A (10-10)-cut slab of Ti3Ni3GeSi2 (about 10 Å thick (on the ordered crystal's own axes)) was studied in DFT (r2SCAN), where its work function equals 3.62 eV.

Within BEEF-vdW, the (101) surface of Rh4Pt5Zn (space group P4/mmm) (8.1 Å film) is found to have a work function of 5.14 eV.

The (110) face of RuRh2Pt (space group P4mm) (3.8 Å film) was studied in DFT (LDA), where its work function equals 5.42 eV.

The (010) face of Mg2CuNiGe2 (space group Ibam) (12.3 Å film) was studied in DFT-PBEsol, where its work function equals 3.75 eV.

The (10-10) face of Mg2Pd3Sn (space group P-3m1) (7.8 Å film) was studied in DFT (r2SCAN), where its work function equals 3.84 eV.

The (10-10) face of Ni2AgIn2 (space group P-3m1) (11.2 Å film) was studied in HISS, where its work function equals 4.22 eV.

Within rev-vdW-DF2, a (100)-cut slab of MgScHf (about 8 Å thick, with In for the outermost Mg) is found to have a work function of 3.61 eV.

Within MS-PBEl, a free-standing 2D crystal of WReS4 (space group Cm) (2 layers) is found to have a work function of 4.15 eV.

Within hybrid DFT (HSE06), the (10-11) face of Mg4YCu2 (space group R-3m) (8.1 Å film) is found to have a work function of 3.66 eV.

A (100)-cut slab of Pd2ZnIn2 (about 10 Å thick (on the ordered crystal's own axes), with Tl for the outermost In) was studied in r2SCAN-L, where its work function equals 4.21 eV.

The (101) face of Fe3Co2Pd (space group P4/mmm) (10.4 Å film) was studied in optB88-vdW, where its work function equals 4.21 eV.

Within HSE12+SOC, a free-standing 2D crystal of TiNbSe (space group P4/nmm) (1 layer) (remark: doubtful) is found to have a work function of 4.37 eV.

The (100) face of Ta8Pt (space group I4/mmm) (4.8 Å film) was studied in r2SCAN+SOC, where its work function equals 3.69 eV.

A (10-10)-cut slab of Pd6InBi2 (about 13 Å thick (on the ordered crystal's own axes), with Zn for the outermost Pd) was studied in DFT-PBEsol, where its work function equals 4.16 eV.

Within DFT (LDA), the (100) face of CrSi (space group P4/nmm) (10.5 Å film) is found to have a work function of 4.72 eV. Experiment gives CrSi (P213) a work function of 3.47 eV (298 K).

Within hybrid DFT (HSE06), the (110) surface of Co2PtCu2 (space group Immm) (6.3 Å film) (remark: doubtful: the cells may be in different spin or electronic states, so their differences needn't come from the stated change) is found to have a work function of 4.76 eV.

Within DFT (LDA), gallium-site zinc in a sheet of GaBNP (1 in 8) (remark: doubtful) is found to have a work function of 5.87 eV.

Within hybrid DFT (HSE06), the (110) face of NbNi2Zn3 (space group P4/mmm) (8.1 Å film) is found to have a work function of 4.39 eV.

The (100) face of Pt8Ge (space group I4/mmm) (16.5 Å film) was studied in DFT (r2SCAN), where its work function equals 5.12 eV.

Within DFT-PBEsol, the (100) face of FeNi4Al (space group C2/m) (15.2 Å film) is found to have a work function of 4.63 eV.

The (110) face of TiV2 (space group I4/mmm) (8.6 Å film) was studied in r2SCAN+D3(BJ)-ATM, where its work function equals 4.71 eV.

Within DFT-PBEsol, the (11-20) face of SrHfSb2 (space group R-3m) (6.3 Å film) is found to have a work function of 3.66 eV.

The (11-20) face of Zr2C (space group R-3m) (8.3 Å film) was studied in DFT (LDA), where its work function equals 3.31 eV.

The (100) face of Au3Ag4Sn2 (space group C2/m) (8.9 Å film) was studied in r2SCAN+SOC, where its work function equals 4.51 eV.